V5GaAl2 [I4/mmm], (100) surface, 3.7 Å film by HSE06 hybrid DFT → electronic density of states near the Fermi level (within about 0.2 eV) 0.875 states/eV per atom
ordered Ta0.5Nb0.5Mo [#123] by DFT (PBEsol) → electronic density of states near the Fermi level (within about 0.2 eV) 0.591 states/eV per atom, mean magnitude of the group velocity on the Fermi surface 7.410 10⁵ m/s, arithmetic mean of the Voigt and Reuss shear moduli 87.79 GPa, polycrystalline Young's modulus (Hill) 234.7 GPa, elastic stiffness constant C11 412.4 GPa, elastic stiffness constant C12 153.8 GPa
Hf2WGa2 [#127] by DFT-LDA → electronic density of states near the Fermi level (within about 0.2 eV) 0.522 states/eV per atom
Pd2Zn5 [#127], (100) face, t_film = 13.1 Å by r2SCAN meta-GGA → electronic density of states near the Fermi level (within about 0.2 eV) 0.354 states/eV per atom
TiTa4Mn5 [P4/mmm], (110) surface, 4.3 Å film by r2SCAN meta-GGA (remark: doubtful) → electronic density of states near the Fermi level (within about 0.2 eV) 0.953 states/eV per atom, spin polarisation near the Fermi level -35.62 %, largest single-site spin moment (m_max) 2.952 μB
RuCuAl2 [#225] by vdW-DF-C09 → electronic density of states near the Fermi level (within about 0.2 eV) 0.400 states/eV per atom, mean magnitude of the group velocity on the Fermi surface 6.890 10⁵ m/s
Zr3FeAl3Si2 [P-62m], (10-10) surface, 11.4 Å film by DFT (PBEsol) → electronic density of states near the Fermi level (within about 0.2 eV) 0.447 states/eV per atom
SrCaAu2Sn2 [P-3m1], (11-20) surface, 9.6 Å film by HSE06 hybrid DFT → electronic density of states near the Fermi level (within about 0.2 eV) 0.281 states/eV per atom
AlB2-type hafnium diboride [#191], (10-11) face, t_film = 19.2 Å by optB88-vdW → electronic density of states near the Fermi level (within about 0.2 eV) 0.160 states/eV per atom
PdNiCu2 [R-3m], (11-20) surface, 3.9 Å film by DFT (PBEsol) → electronic density of states near the Fermi level (within about 0.2 eV) 0.984 states/eV per atom, spin polarisation near the Fermi level -41.22 %, largest single-site spin moment (m_max) 0.635 μB
Sc2TiZn3 [#123], (110) face, t_film = 13.7 Å by HSE06 hybrid DFT → electronic density of states near the Fermi level (within about 0.2 eV) 0.725 states/eV per atom
LaIr2SnSb [#129], (100) face, t_film = 8.8 Å by HSE06 hybrid DFT → electronic density of states near the Fermi level (within about 0.2 eV) 0.419 states/eV per atom